Simulation summary

* a-SiO2 (4.1 OH/nm²), C atom (in a molecule with no bond to the surface; bonded to 2 H, N and C; one of 3 alike) of intact adsorbed NEt3, coverage 0.69 per nm²: PBEsol ΔSCF on r2SCAN+rVV10 geometries (remark: its lab check passed, but had no case like this; one small patch, and a learned potential made the glass; the surface is metastable, as it has a lower form; at best metastable, as a reacted form is lower) binding energy Eb of the carbon 1s level with respect to the vacuum level of the surface without adsorbates (calibrated to one measured line) 291.28 eV
* IGZO (InGaZnO4) [P2/m], magnesium at the zinc position complexed with a native oxygen interstitial, Ga and Zn ordered in rows, charge +1, spin 1/2, about Cs symmetry, nucleus: O with 1 O at 1.33 Å, 1 Mg at 2.12 Å and 1 In at 2.23 Å, part of the defect and with the most spin, mean of 2 alike: hybrid DFT (HSE06) principal component of A(¹⁷O) with the smallest absolute value 41.0 MHz, ¹⁷O principal hyperfine coupling constant (middle by magnitude) 44.6 MHz, ¹⁷O A-tensor eigenvalue of largest magnitude -208 MHz, core-polarization contribution to the ¹⁷O isotropic hyperfine coupling constant 68.8 MHz
* Cu2As [P4/nmm], (110) top surface, current along [1-10], single crystal with fully diffuse surfaces: r2SCAN + a Boltzmann size-effect model (remark: not checked against measurements; its bulk resistivity comes from a calculation that missed its lab check) thin-film resistivity at 295 K and 5 nm thickness 20.8 uOhm cm, thin-film resistivity at 295 K and 10 nm thickness 16.4 uOhm cm, thin-film resistivity at 295 K and 20 nm thickness 14.2 uOhm cm
* bare (110) face of tungsten, reaction SiPh(OMe)3 → SiPh(OMe)2* + OMe* (SiPh(OMe)3 = trimethoxy(phenyl)silane), 1.13 nm² cell: rev-vdW-DF2//r2SCAN+rVV10 (remark: r2SCAN+rVV10 missed its lab check on barriers; crowded by its periodic images) energy barrier with respect to the adsorbed state 0.59 eV, apparent barrier (transition state vs. separated reactants) -3.45 eV
* CH3CH(CH3)NC(CH3)NC(CH2)CH2* dissociation to CH3CH(CH2)NC(CH3)NC(CH2)CH2* + H* at the (111) surface of copper: harmonic transition-state theory on optB88-vdW//rev-vdW-DF2 (remark: the same calculation in rev-vdW-DF2 missed its lab check on barriers) log10 of the forward rate constant in s⁻¹ at 200 °C -1.5, log10 of the forward rate constant in s⁻¹ at 300 °C 1.0, log10 of the forward rate constant in s⁻¹ at 400 °C 2.7, log10 of the reverse reaction rate per site in s⁻¹ at unit coverages and 300 °C 7.1
* Si2H6 on an otherwise clean Ir(111) surface, coverage 0.98 per nm², reacted: split into Si2H2 (on Ir) and 4 × H (on Ir), 4 Si-H bonds opened: r2SCAN+rVV10 (remark: this method missed its lab check) energy change on reactive adsorption of the gas-phase molecule (negative if exothermic) -6.15 eV
* gas-phase dissociative electron attachment e⁻ + InMe2(CH2Ph) → InMe2⁻ + CH2Ph: PBE0-D3(BJ)//ωB97X-D3(BJ) (remark: not checked against measurements) thermodynamic threshold energy at 0 K 0.98 eV
* product complex of the vapor-phase ligand redistribution NbCl5 + AlH(CH3)2 → NbHCl4 + Al(CH3)2Cl, singlet: ωB97X-D3(BJ) Al–Cl distance (bond formed in the reaction) 2.29 angstrom, Mayer bond index of the Al-Cl bond that the reaction creates 0.59